Q: What does rev-vdW-DF2 give for NO on Me-amd-precovered Ru(0001) (3.1 Me-amd/nm²) (1.59 nm² cell, Me-amd: N,N'-dimethylacetamidinate) (remark: the layer rearranges into a higher form than its reference, and a lower one may exist)?
A: The net Bader charge on the adsorbate is -0.84 e, the work function change on adsorption is -0.05 eV and the highest harmonic wavenumber of the adsorbate is 1267 cm-1.

Task: estimate the rev-vdW-DF2 result for HBr adsorbed on Br-precovered Mo(321) with 7.2 Br atoms per nm² (1.11 nm² surface supercell).
Answer: net Bader charge on the adsorbate 0.02 e, work function change on adsorption -0.10 eV and highest harmonic wavenumber of the adsorbate 2207 cm-1

Task: estimate the rev-vdW-DF2 result for Rh(cyclo[CCH2CH2CHCHCH2CH2CH])(EtCp) adsorbed on Rh(100) (remark: an adsorbate's ring lies on the surface, and has nearly left its metal; some starts fell apart, so it may be short-lived).
Answer: net Bader charge on the adsorbate -0.25 e, work function change on adsorption (one adsorbate per 1.82 nm²) -1.16 eV and highest harmonic wavenumber of the adsorbate 3094 cm-1

Q: What does rev-vdW-DF2 give for CH2C adsorbed on Ir(111) precovered with 3.9 N per nm² (1.03 nm² cell)?
A: The net Bader charge on the adsorbate is -0.27 e, the work function change on adsorption is -0.37 eV and the highest harmonic wavenumber of the adsorbate is 3094 cm-1.

Q: What does r²SCAN+rVV10 give for ZrCl4 adsorbed on bare GaSb(110) (coverage 0.63 per nm², intact)?
A: The net Bader charge on the adsorbate is -0.18 e and the vacuum level shift on adsorption is 0.22 eV.

Task: estimate the rev-vdW-DF2 result for CH3 adsorbed on Si-terminated tetragonal WSi2(112) precovered with 4.8 CH3 per nm² (1.24 nm² surface supercell).
Answer: net Bader charge on the adsorbate -0.64 e, work function change on adsorption 0.02 eV and highest harmonic wavenumber of the adsorbate 3052 cm-1

Q: What does r²SCAN+rVV10 give for ZnEt2 adsorbed on fluorinated anatase TiO2(001), with 4.7 terminal F per nm² (molecularly adsorbed at 0.78 per nm²) (remark: the real surface's reconstruction is left out)?
A: The net Bader charge on the adsorbate is 0.28 e and the vacuum level shift on adsorption is -0.82 eV.

Q: What does rev-vdW-DF2 give for RuH(PF$_{3}$)$_{2}$ adsorbed on the Al/Ru-terminated RuAl(110) surface (remark: some starts fell apart, so it may be short-lived)?
A: The net Bader charge on the adsorbate is -0.97 e, the work function change on adsorption (one adsorbate per 1.01 nm²) is 0.44 eV and the highest harmonic wavenumber of the adsorbate is 1453 cm-1.